{"formula": "L10 FeNi", "xc": "WC", "remark": "doubtful: it includes the strain energy of another functional's geometry", "mixing energy relative to Ni and Fe in the Fm-3m structure [meV per atom]": -82.63}
{"formula": "TaWMo2C4", "sg": "P3m1", "case": "(11-20) surface, 5.8 Å film", "xc": "LDA", "remark": "doubtful: it includes the strain energy of another functional's geometry", "surface energy [J m⁻²]": 3.87}
{"formula": "LaN2", "sg": "Fm-3m, No. 225", "case": "(110) face, 8.1-Å-thick slab", "xc": "r2SCAN+SOC", "density of electronic states g(E) within roughly 0.2 eV on either side of the Fermi level [states/eV per atom]": 0.635}
{"formula": "Zr2Nb2WC5", "sg": "Cm, No. 8", "case": "substitutional titanium impurity at the zirconium site (Ti_{Zr}) (site 2 of 2), 1-in-6 replacement", "xc": "HSE12", "density of electronic states g(E) within roughly 0.4 eV on either side of the Fermi level [states/eV per atom]": 0.221}